1. gas-phase dissociative electron attachment e⁻ + SiH2Me → SiH2⁻ + CH3: PBE0-D3(BJ)//ωB97X-D3(BJ) (remark: not checked against measurements) thermochemical threshold energy at 0 K 1.69 eV
2. the gas-phase ion-pair formation e⁻ + PCl2(OiPr) → PCl(OiPr)⁺ + Cl⁻ + e⁻: r2SCAN-D4//ωB97X-D3(BJ) (remark: not checked against measurements) thermochemical threshold energy at 0 K 7.25 eV
3. the gas-phase dissociative electron attachment e⁻ + SbF → Sb⁻ + F: CCSD(T)//ωB97X-D3(BJ) (remark: not checked against measurements) thermochemical threshold energy at 0 K 3.10 eV
4. ion-pair production in the gas phase (e + CH3OO → CH3⁺ + O2⁻ + e), parent molecule: methylperoxyl radical: PBE0-D3(BJ)//ωB97X-D3(BJ) (remark: not checked against measurements) thermochemical threshold energy at 0 K 10.98 eV
5. ion-pair production in the gas phase (e + TiF4(C2H4) → C2H4⁺ + TiF4⁻ + e): PBE0-D3(BJ)//ωB97X-D3(BJ) (remark: not checked against measurements) thermochemical threshold energy at 0 K 8.78 eV
6. gas-phase dissociative ionization e⁻ + AsH2(NEt2) → AsH(NEt2)⁺ + H + 2 e⁻: r2SCAN-D4//ωB97X-D3(BJ) (remark: not checked against measurements) thermochemical threshold energy at 0 K 9.30 eV
7. the gas-phase dissociative ionization e⁻ + CF2Br2 → CFBr2 + F⁺ + 2 e⁻: CCSD(T)//ωB97X-D3(BJ) thermochemical threshold energy at 0 K 22.15 eV
8. gas-phase dissociative electron attachment e⁻ + LaCp2 → LaCp⁻ + Cp: B2GP-PLYP-D3(BJ)//ωB97X-D3(BJ) (remark: not checked against measurements; spin-contaminated) thermochemical threshold energy at 0 K 3.89 eV
9. the gas-phase dissociative ionization e⁻ + SiMe3(OCH2CF3) → SiMe2(OCH2CF3) + CH3⁺ + 2 e⁻: PBE0-D3(BJ)//ωB97X-D3(BJ) (remark: not checked against measurements) thermochemical threshold energy at 0 K 13.83 eV
10. gas-phase ion-pair formation e⁻ + TaCl2(NMe2) → TaCl2⁻ + NMe2⁺ + e⁻: r2SCAN-D4//ωB97X-D3(BJ) (remark: not checked against measurements; a ground state's spin is unsure; the ion is taken intact, though it has a lower isomer) thermochemical threshold energy at 0 K 11.32 eV
11. the gas-phase dissociative electron attachment e⁻ + Si(OMe)3(OCH2CF3) → Si(OMe)3⁻ + OCH2CF3: PBE0-D3(BJ)//ωB97X-D3(BJ) (remark: not checked against measurements) thermochemical threshold energy at 0 K 3.82 eV
12. gas-phase dissociative electron attachment e⁻ + RuMeF2 → RuMeF + F⁻: PBE0-D3(BJ)//ωB97X-D3(BJ) (remark: not checked against measurements) thermochemical threshold energy at 0 K 1.42 eV
13. gas-phase negative ion formation via e⁻ + TiCl3(O2CH) → TiCl2(O2CH)⁻ + Cl: ωB97M-V//ωB97X-D3(BJ) (remark: not checked against measurements; far from the other functionals) thermochemical threshold energy at 0 K 1.33 eV
14. gas-phase dissociative ionization e⁻ + BMe2(NSi2H6) → BMe(NSi2H6) + CH3⁺ + 2 e⁻: B2GP-PLYP-D3(BJ)//ωB97X-D3(BJ) (remark: not checked against measurements) thermochemical threshold energy at 0 K 14.01 eV
15. the gas-phase dissociative ionization e⁻ + 1-C4H8 → CH3CHCHCH2 + H⁺ + 2 e⁻, parent molecule: 1-butene: CCSD(T)//ωB97X-D3(BJ) thermochemical threshold energy at 0 K 17.17 eV
16. gas-phase dissociative electron attachment e⁻ + AlBr3(PMe3) → AlBr2(PMe3)⁻ + Br: r2SCAN-D4//ωB97X-D3(BJ) (remark: not checked against measurements) thermochemical threshold energy at 0 K 3.13 eV
17. gas-phase dissociative ionization e⁻ + SnEt2Cl → SnEt2⁺ + Cl + 2 e⁻: B2GP-PLYP-D3(BJ)//ωB97X-D3(BJ) (remark: not checked against measurements) thermochemical threshold energy at 0 K 10.38 eV
18. gas-phase dissociative ionization e⁻ + SnEtCl3 → SnEtCl2⁺ + Cl + 2 e⁻: PBE0-D3(BJ)//ωB97X-D3(BJ) (remark: not checked against measurements) thermochemical threshold energy at 0 K 11.34 eV
19. gas-phase electron-impact dissociative ionization e + Ru(O)H → RuO⁺ + H + 2e: B2GP-PLYP-D3(BJ)//ωB97X-D3(BJ) (remark: not checked against measurements; a ground state's spin is unsure) thermochemical threshold energy at 0 K 11.12 eV
20. gas-phase dissociative ionization e⁻ + HfCpF → HfF + Cp⁺ + 2 e⁻: CCSD(T)//ωB97X-D3(BJ) (remark: not checked against measurements) thermochemical threshold energy at 0 K 12.62 eV
21. B(CF3)2⁺ (rearranged structure) + CF3⁻ ion-pair channel of electron collisions with B(CF3)3 in the gas phase: B2GP-PLYP-D3(BJ)//ωB97X-D3(BJ) (remark: not checked against measurements) thermochemical threshold energy at 0 K 8.18 eV
22. gas-phase electron-impact dissociative ionization e + GeF(NH2) → Ge(NH2)⁺ + F + 2e: CCSD(T)//ωB97X-D3(BJ) (remark: not checked against measurements) thermochemical threshold energy at 0 K 12.37 eV
23. the gas-phase dissociative electron attachment e⁻ + ZrO2 → ZrO⁻ + O: PBE0-D3(BJ)//ωB97X-D3(BJ) (remark: not checked against measurements) thermochemical threshold energy at 0 K 5.26 eV
24. the gas-phase dissociative ionization e⁻ + MnH(CO) → Mn(CO)⁺ + H + 2 e⁻: B2GP-PLYP-D3(BJ)//ωB97X-D3(BJ) (remark: not checked against measurements; spin-contaminated) thermochemical threshold energy at 0 K 8.71 eV